First-principles data

cesium lithium bromide (CsLi2Br3) in P-4m2, #115, I-for-Br substitution (IBr) (4-fold site), 1 in 24 by hybrid DFT (HSE06) => substitutional energy 0.65 eV
cubic tin telluride, Ti-for-Sn substitution (TiSn), 1 in 16 by r²SCAN+rVV10 => total spin magnetic moment of the cell 2 μ_B, largest local magnetic moment (spin contribution) 1.728 μ_B
Hf3VCN3 in Amm2, neutral V vacancy, 32-atom cell by r²SCAN+rVV10 => electronic DOS in a window of about ±0.4 eV centered on the Fermi energy 0.213 states/eV per atom, DOS spin polarization near E_F 6.04 %, total spin magnetic moment of the cell 4.782 μ_B, largest local magnetic moment (spin contribution) 1.639 μ_B
ZrTiTa2Si8 in Amm2, neutral Ta vacancy, 36-atom cell, from the pure elements by r²SCAN+SOC (remark: doubtful: it includes the strain energy of another functional's geometry) => E_form 1.03 eV
Cs2AgBiBr6 in Fm-3m, Mg substituting for Bi, 1 in 4 by LAK => computed width of the largest electronic gap close to E_F 1.861 eV, computed occupied-unoccupied gap 0.000 eV [measured: undoped Cs2AgBiBr6 (double perovskite, Fm-3m): band gap = 1.95 eV (single crystal, indirect)]
PtPd3Bi8 intermetallic in R-3, #148, neutral Bi interstitial (Bi_i), 24-atom cell, from the pure elements by optPBE-vdW (remark: doubtful: it includes the strain energy of another functional's geometry) => E_form 2.09 eV
Y2SiSe in I41/amd, (001) surface, 8.6 Å film by HISS => electron work function 3.78 eV
magnesium platinum arsenide (MgPtAs) in F-43m, #216 by PET-OMat-S (machine-learned potential) => bulk modulus 93 GPa
L-Mg2NF(001), 5.0 Å film by hybrid DFT (HSE06) => CBM depth below vacuum 1.98 eV
Ti3Rh3Pt3CuPd2 in P-1, #2 by DFT-PBEsol => polycrystalline longitudinal elastic wave velocity v_l 5.560 km s⁻¹, polycrystalline shear wave velocity 3.029 km s⁻¹, Debye temperature from elastic wave velocities 416.6 K
SrLaGa2 intermetallic in P-1, #2, neutral Ga-on-La antisite defect (GaLa), 32-atom cell by vdW-DF-cx => electronic DOS in a window of about ±0.4 eV centered on the Fermi energy 0.768 states/eV per atom
SrPdGa2 intermetallic in R-3m, #166, (11-20) slab, 8.6 Å film by DFT (LDA) => electron work function 3.28 eV